unimolecular decomposition of the free RhCl(PF3) cation to Cl + Rh(PF3)⁺
functional: ωB97M-V//ωB97X-D3(BJ)
remark: not checked against measurements
dissociation energy at 0 K: 2.17 eV

breakup of the free negative ion Al(SiH3)Cl⁻ into Al(SiH3) and Cl⁻ fragments
functional: ωB97M-V//ωB97X-D3(BJ)
remark: not checked against measurements
dissociation energy at 0 K: 2.07 eV

unimolecular decomposition of the free CHFBr cation to H + CFBr⁺
functional: ωB97M-V//ωB97X-D3(BJ)
remark: not checked against measurements
dissociation energy at 0 K: 4.80 eV

the gas-phase dissociation Ru(CO)4(SMe2)⁻ (in loosely held pieces) → Ru(CO)4⁻ + Me2S
functional: ωB97M-V//ωB97X-D3(BJ)
remark: not checked against measurements
dissociation energy at 0 K: 0.27 eV

unimolecular decomposition of the free AsHBr cation to Br + AsH⁺
functional: ωB97M-V//ωB97X-D3(BJ)
remark: not checked against measurements
dissociation energy at 0 K: 3.24 eV

gas-phase dissociation SnH2Et⁺ → SnHEt⁺ + H
functional: ωB97M-V//ωB97X-D3(BJ)
remark: not checked against measurements
dissociation energy at 0 K: 2.90 eV

the gas-phase dissociation YCl2(OiPr)⁻ → YCl(OiPr) + Cl⁻
functional: ωB97M-V//ωB97X-D3(BJ)
remark: not checked against measurements
dissociation energy at 0 K: 2.78 eV

unimolecular decomposition of the free TaS2 cation to S + TaS⁺
functional: ωB97M-V//ωB97X-D3(BJ)
remark: not checked against measurements; a ground state's spin is unsure
dissociation energy at 0 K: 4.45 eV

gas-phase dissociation Te(SiMe3)Cl⁺ → Te(SiMe3)⁺ + Cl
functional: ωB97M-V//ωB97X-D3(BJ)
remark: not checked against measurements
dissociation energy at 0 K: 2.62 eV

gas-phase dissociation Mo(tBu)Cl5⁻ (rearranged) → MoCl5⁻ + tBu
functional: ωB97M-V//ωB97X-D3(BJ)
remark: not checked against measurements; far from the other functionals; spin-contaminated; lacks the spin-orbit correction
dissociation energy at 0 K: 0.28 eV

gas-phase dissociation nBuSH⁻ (in loosely held pieces) → nBu⁻ + SH, parent molecule: 1-butanethiol
functional: ωB97M-V//ωB97X-D3(BJ)
remark: not checked against measurements; the ion is at best metastable
dissociation energy at 0 K: 2.58 eV

gas-phase unimolecular decomposition of the LaOBr cation to LaBr + O⁺
functional: ωB97M-V//ωB97X-D3(BJ)
remark: not checked against measurements; a ground state's spin is unsure; spin-contaminated
dissociation energy at 0 K: 12.53 eV

gas-phase cleavage of Mo(CO)5(PH3)⁺ into Mo(CO)5 and PH3 with charge retention on PH3
functional: ωB97M-V//ωB97X-D3(BJ)
remark: not checked against measurements; far from the other functionals
dissociation energy at 0 K: 3.74 eV

gas-phase dissociation Si(OEt)2⁻ → Si(OEt) + OEt⁻
functional: ωB97M-V//ωB97X-D3(BJ)
remark: not checked against measurements; more diffuse functions might bind the anion more; the ion is at best metastable
dissociation energy at 0 K: 2.91 eV

gas-phase unimolecular decomposition of the MoF2(OH) cation to the MoF2 cation and neutral OH
functional: ωB97M-V//ωB97X-D3(BJ)
remark: not checked against measurements
dissociation energy at 0 K: 4.41 eV

gas-phase dissociation Ga(C5Me5)Me2⁺ (rearranged) → Ga(C5Me5)Me⁺ + CH3
functional: ωB97M-V//ωB97X-D3(BJ)
remark: not checked against measurements
dissociation energy at 0 K: 1.09 eV